monoclinic TlSr3NiO6 (space group C2/c)
functional: HSE06
calculated band gap: 2.36 eV

GeAs (space group R3m)
functional: r²SCAN+rVV10
mean Bader basin volume (Ge): 20.1 Å³
mean Bader basin volume (As): 28.2 Å³

tetragonal Ti4Rh5Zn (space group P4/mmm)
functional: r2SCAN
wavelength (dip in reflectance): 620 nm
reflectance (dip in reflectance): 44 %

tetragonal Na2SrTa2O7 (space group I4/mmm)
functional: r2SCAN
volume: 13.3 Å³ per atom

rhombohedral CaCu5 (space group R32)
functional: r2SCAN
calculated band gap: 0.00 eV

tetragonal Ca5Pt2Bi (space group I4/mcm)
functional: r2SCAN
mean interband ε2 from 800 to 2500 nm: 22

monoclinic Sc3Ir2Ga4 (space group C2/m)
functional: r2SCAN
permittivity at 633 nm (ε1): 0.80
permittivity at 633 nm (ε2): 21

hexagonal SrPd3CuB (space group P6/mmm)
functional: r2SCAN
interband ε2 (0.5 eV): 55
interband ε2 (0.75 eV): 30
interband ε2 (1 eV): 22
interband ε2 (1.25 eV): 15
interband ε2 (1.5 eV): 14
interband ε2 (2 eV): 23

orthorhombic AuScSnS3 (space group Cmcm)
functional: HSE06
calculated band gap: 1.03 eV

TlSe-type thallium indium sulfide
functional: r²SCAN+rVV10
field gradient Vzz (S): -7.92 ×10²¹ V/m²
field gradient's asymmetry (S): 0.65
quadrupole coupling size (S): 13.3 MHz
highest NQR line (S): 7.10 MHz

orthorhombic C5H7ClN2NiO4 (space group Pna21)
functional: r²SCAN+rVV10
nearest neighbours (O–H): 0.97 Å
nearest neighbours (C–H): 1.08 Å
nearest neighbours (C–O): 1.25 Å
nearest neighbours (C–N): 1.33 Å
nearest neighbours (Ni–N): 2.01 Å
nearest neighbours (H–Cl): 2.17 Å

trigonal Rb2Pu(PO4)2 (space group P-3)
functional: r2SCAN
hole mass (in the ab plane): 17 m_e

monoclinic Hf2RhAu6 (space group C2/m)
functional: r2SCAN
energy of formation: -0.47 eV per atom

CaTa2Ir2 (space group I4/mmm)
functional: r2SCAN
nearest neighbours (Ta–Ir): 2.58 Å
nearest neighbours (Ca–Ir): 3.39 Å

rhombohedral MnPtF6 (space group R-3)
functional: r²SCAN+U shifted to the HSE06 gap
onset of direct absorption at 1 per μm: 3.49 eV
calculated onset above band gap: 0.01 eV
onset of direct absorption at 10 per μm: 3.54 eV
direct absorption at 589 nm: 0.00 per μm
efficiency of an ideal solar cell 0.5 μm thick by direct absorption: 1.3 %

tetragonal SrMg2Rh2B (space group P4/mmm)
functional: r2SCAN
quadrupole coupling size (Mg): 7.60 MHz
highest NQR line (Mg): 2.28 MHz
field gradient Vzz (Rh): 5.73 ×10²¹ V/m²
field gradient's asymmetry (Rh): 0.95
field gradient Vzz (B): 1.82 ×10²¹ V/m²
field gradient's asymmetry (B): 0.00

Sc4MgRu3 (space group P4/mmm)
functional: r2SCAN
elastic constant (C11): 213 GPa
elastic constant (C12): 63.3 GPa
elastic constant (C13): 57.3 GPa
elastic constant (C33): 111 GPa
elastic constant (C44): 42.3 GPa
elastic constant (C66): 36.1 GPa

Ba5InBr5 (space group C2/m)
functional: r²SCAN+rVV10
energy of formation: -1.80 eV per atom

monoclinic NbVWMo2 (space group P21/m)
functional: r2SCAN
energy of formation: -0.07 eV per atom

cubic BaCu3As3 (space group Pm-3n)
functional: r2SCAN
volume: 21.2 Å³ per atom

Ba6PdAgAu2 (space group R3)
functional: r2SCAN
energy of formation: -0.48 eV per atom

Sm2Rh3Ge (space group R-3m)
functional: r2SCAN
elastic constant (C11): 233 GPa
elastic constant (C12): 75.9 GPa
elastic constant (C13): 104 GPa
elastic constant (C33): 266 GPa
elastic constant (C44): 26.5 GPa
elastic constant (C14): 3.1 GPa

tetragonal MnZn2Al (space group P4/mmm)
functional: r2SCAN
log moment slope with log volume: 0.87
hydrostatic bulk modulus: 104 GPa

CdV2O6 (space group C2/m)
functional: r2SCAN
bulk over shear modulus: 1.35
longitudinal sound speed: 4.29 km/s
transverse sound speed: 2.62 km/s
mean sound speed: 2.90 km/s
Debye temperature: 361 K
minimum lattice thermal conductivity: 0.93 W/(m K)